First-principles data

With HSE, we obtain for Al4 Hf1 Ti2 (space group I4/mmm) a D(E) averaged from about 0.2 eV below to about 0.2 eV above E$_{F}$ of 0.513 states/eV per atom.
Calculations on Hf2 Pd1 Sb3 (space group P$\bar{4}$m2) with WC yield a D(E) averaged from about 0.2 eV below to about 0.2 eV above E$_{F}$ of 0.543 states/eV per atom.
With GGA-PBEsol, we obtain for Ta2 V5 (space group I4/mmm) a D(E) averaged from about 0.2 eV below to about 0.2 eV above E$_{F}$ of 1.532 states/eV per atom.
With HSE, we obtain for Cu3In2 (space group C2/m) a D(E) averaged from about 0.2 eV below to about 0.2 eV above E$_{F}$ of 0.246 states/eV per atom.
With r²SCAN, we obtain for Ti2N (space group R-3m) a D(E) averaged from about 0.2 eV below to about 0.2 eV above E$_{F}$ of 0.805 states/eV per atom and an average electron speed at the Fermi level of 3.091 10⁵ m/s.
With LDA (VWN), we obtain for Sc2HfCdC (space group P4/mmm) (on the lattice of Sc2HfInC) a D(E) averaged from about 0.2 eV below to about 0.2 eV above E$_{F}$ of 0.775 states/eV per atom.
With optB88-vdW, we obtain for Al1 S4 W1 (space group Cmmm) a D(E) averaged from about 0.2 eV below to about 0.2 eV above E$_{F}$ of 0.598 states/eV per atom.
With r²SCAN, we obtain for NdInOSe2 (space group P4/nmm) (at 4.5 GPa) a D(E) averaged from about 0.2 eV below to about 0.2 eV above E$_{F}$ of 0.897 states/eV per atom, a spin polarization P close to the Fermi level of 95.12 % and a maximum site-projected spin moment of 2.691 μB.
With LDA (VWN), we obtain for P1 Pt3 Y1 (space group P4mm) (-1% biaxial strain in the (001) plane) a D(E) averaged from about 0.2 eV below to about 0.2 eV above E$_{F}$ of 0.420 states/eV per atom.
With SG4, we obtain for Si4 Ta1 Ti1 (space group C2/m) a D(E) averaged from about 0.2 eV below to about 0.2 eV above E$_{F}$ of 0.485 states/eV per atom.
Calculations on Sn1 V6 W1 (space group Pm$\bar{3}$) (on the lattice of V6WGe) with GAM yield a D(E) averaged from about 0.2 eV below to about 0.2 eV above E$_{F}$ of 0.805 states/eV per atom.
Calculations on Ti2Ru3Ni (space group R-3m) with HSE yield a D(E) averaged from about 0.2 eV below to about 0.2 eV above E$_{F}$ of 0.800 states/eV per atom.
Calculations on C1 Sc1 Te1 Y1 (space group P$\bar{6}$m2) with MS1 yield a D(E) averaged from about 0.2 eV below to about 0.2 eV above E$_{F}$ of 0.170 states/eV per atom.
With GGA-PBEsol, we obtain for SrMg2SnSi (space group I4mm) (remark: doubtful) a D(E) averaged from about 0.2 eV below to about 0.2 eV above E$_{F}$ of 0.371 states/eV per atom.
Calculations on Heusler TiFe$_{2}$Sn with WC yield a D(E) averaged from about 0.2 eV below to about 0.2 eV above E$_{F}$ of 0.259 states/eV per atom and an average electron speed at the Fermi level of 1.508 10⁵ m/s.
With rev-vdW-DF2, we obtain for Ge2 Ta1 (space group I4/mmm) a D(E) averaged from about 0.2 eV below to about 0.2 eV above E$_{F}$ of 0.282 states/eV per atom and an average electron speed at the Fermi level of 7.761 10⁵ m/s.